Computed values

WC predicts that RbLiTa2O6 (Amm2) (remark: doubtful: it includes the strain energy of another functional's geometry) has a formation enthalpy of -2.6 eV/atom.
PBE predicts that Nb2AlC MAX phase (P6_3/mmc) has a formation enthalpy of -0.6 eV/atom.
SevenNet-l3i5 (machine-learned potential) predicts that WSe3 (P4/ncc) has a formation enthalpy of 0.0 eV/atom.
PBEsol gives RuTiV2O8 (Cm) a formation enthalpy of -2.3 eV/atom.